[r²SCAN] Zr2VMnGe2 [P-4m2], (001) surface, 7.1 Å film (remark: doubtful): vacuum work function = 3.2 eV
[optB88-vdW] Y5HfN6 [C2/m], (010) surface, 5.1 Å film: vacuum work function = 2.7 eV
[r²SCAN+D3(BJ)+SOC] GeSeTe [C2/m, no. 12], two-dimensional (2D) nanosheet, 1 layer: vacuum work function = 4.8 eV
[optB88-vdW] ZnAgSr2(010) [Amm2, no. 38], 9.1 Å film: vacuum work function = 1.9 eV
[WC] MoSc6As2(10-10) [P-62m, no. 189], 12.6 Å film: vacuum work function = 2.3 eV
[BLYP] Ag5Pt7(100) [P2/m, no. 10], 11.9 Å film: vacuum work function = 4.9 eV
[r²SCAN] Cu2PdPt, (110)-cut slab, about 8 Å thick: vacuum work function = 5.2 eV
[HSE06] Bi2Ag2Ba(100) [P4/nmm, no. 129], 9.9 Å film: vacuum work function = 3.9 eV